Computed values

[LDA] Cd3ZnS3Se [Imm2]: hole mass (harmonic mean over directions) = 0.247 m_e
[optB88-vdW] L12 MgAg3 [Pm-3m]: shear modulus (Hill average) = 28.90 GPa, Young's modulus (Hill average) = 77.80 GPa, elastic constant C11 = 105.0 GPa, elastic constant C12 = 73.72 GPa, elastic constant C44 = 43.51 GPa
[r²SCAN] zirconium tantalum nitride (ZrTa2N3) [I4/mmm]: energy of formation = -1.3 eV/atom
[PBE] yuanjiangite (AuSn), -3% (11-20) biaxial strain: density of states within about 0.2 eV of the Fermi level = 0.341 states/eV per atom
[PBEsol] zirconium titanium tin sulfide (ZrTi2SnS8), 2D sheet, ε_biax = +4% in plane: energy relative to the unstrained cell = 28.61 meV/atom, mean in-plane stress, positive in tension = 3.036 N/m
[HSE06@PBE] indium aluminum nitride (InAl2N3) [P6_3mc]: theoretical smallest direct gap = 2.444 eV
[r²SCAN] bismuth iridium cobalt oxide (Bi2IrCoO6) [P4mm]: net moment = 0.4 μB/atom
[MACE-MPA-0 (machine-learned potential)] barium lithium sulfide (BaLi2S2) [P-3m1]: energy of formation = -1.6 eV/atom
[PET-OMat-S (machine-learned potential)] intermetallic RuNi2AgAl4 [R-3m] (remark: without LO-TO splitting): top optical phonon = 317 cm-1
[PBE] intermetallic Co2CuAl3 [C2/m], -3.6% (001) biaxial strain: longest distance from Al to its first shell of neighbours = 2.699 Å, strain normal to the (001) plane = 3.169 %
[PET-MAD-S 1.6 (machine-learned potential)] Ge5HfN8 [Pm]: volume = 13 Å³/atom
[PBE] MgHfP2 [R-3m]: density of states within about 0.2 eV of the Fermi level = 0.171 states/eV per atom, mean Fermi velocity = 5.731 10⁵ m/s
[rev-vdW-DF2] WMo3Se6Te2 [P3m1]: hole mass (harmonic mean over directions) = 1.260 m_e
[PBEsol] Sn3Se5Te, 2D sheet, fixed Mo3Se5Te cell: density of states within about 0.2 eV of the Fermi level = 0.364 states/eV per atom
[PBEsol] CdZnGeO4 [Imma], +1.5% biaxial strain in the (010) plane: volume = 12 Å³/atom
[PBEsol] Ta2Si (ditantalum silicide) [I4/mcm], +0.5% (001) biaxial strain: strain normal to the (001) plane = -0.406 %